DFT results

Crystal	Symmetry	Functional	Mean atomic volume [Å3/atom]
Hg5MgSeTe5	P3m1	DFT-PBEsol	33